First-principles data

## LiMgSb in F-43m
HSE06+D3 results
ΔH_f: -0.7 eV atom⁻¹

## ScAu2Al in Fm-3m
r²SCAN results
ΔH_f: -0.7 eV atom⁻¹

## YAgSe2 in R3m
r²SCAN results
ΔH_f: -1.4 eV atom⁻¹

## Na2Zn(CO3)2 in R-3m
r²SCAN results
ΔH_f: -1.7 eV atom⁻¹

## cesium hexafluorohafnate in P-3m1
r2SCAN+rVV10 results
ΔH_f: -3.8 eV atom⁻¹